We ran vdW-DF-C09 on the (001) surface of NaLuO2 (I41/amd) (10.1 Å film) (remark: doubtful: it includes the strain energy of another functional's geometry) and found that its surface energy is 1.12 J/m².
When potassium yttrium tetrafluoride (R-3m, rhombohedral) is calculated with SevenNet-l3i5 (machine-learned potential), the shear modulus (Hill average) is 26.91 GPa, the Young's modulus (Hill average) is 68.20 GPa, the elastic constant C11 is 97.54 GPa, the elastic constant C12 is 43.10 GPa, the elastic constant C13 is 24.49 GPa and the elastic constant C33 is 71.16 GPa.
When the (100) surface plane of TaW (Cmmm, orthorhombic) (9.6-Å-thick slab) is calculated with PBE, the work function is 3.96 eV.
We ran revPBE on Fe<sub>Mn</sub> in 2-manganese tetraphosphide (25% Fe doping) and found that its net spin moment of the cell is 0.956 μB and its largest spin moment on one atom is 0.658 μB.
We ran PBEsol on Hf<sub>3</sub>TiO<sub>8</sub> (C222, orthorhombic) and found that its static dielectric constant is 19.2.
When the (110) surface plane of CoNiAl<sub>2</sub> (P4/mmm, tetragonal) (10.2-Å-thick slab) is calculated with LDA (remark: doubtful: it includes the strain energy of another functional's geometry), the surface energy is 2.11 J/m².
When the (010) surface plane of TaTiSi<sub>2</sub> (Cmmm, orthorhombic) (11.4-Å-thick slab) is calculated with PBE, the surface energy is 1.29 J/m².
We ran r2SCAN on the (11-20) surface plane of Mg<sub>3</sub>STe<sub>2</sub> (P3m1, trigonal) (8.7-Å-thick slab) (remark: doubtful: it includes the strain energy of another functional's geometry) and found that its surface energy is 0.35 J/m².
We ran PBEsol on the (100) surface plane of MgCdZnO<sub>3</sub> (Imm2, orthorhombic) (10.0-Å-thick slab) and found that its electron affinity is 4.63 eV.
We ran LDA on neutral Cd<sub>Pb</sub> in PbCdBr<sub>4</sub> (P2/m, monoclinic) (24-atom supercell, elemental reference states) (remark: doubtful: it includes the strain energy of another functional's geometry) and found that its formation energy is 0.24 eV.
When the (11-20) surface plane of In<sub>2</sub>PSb (P3m1, trigonal) (4.4-Å-thick slab) is calculated with PBE, the ionization potential is 5.22 eV.
We ran r2SCAN+SOC on the (100) surface of SnGe (Fmmm) (5.5 Å film) and found that its work function is 4.13 eV.